formula; space group; case; method; mean atomic volume [Å³/atom]
Y3Sc3In2N8; P2/m; -; hybrid DFT (HSE06); 13
Ir8Ni3; C2/m; +1.5% uniaxial strain along [001]; DFT (r2SCAN); 13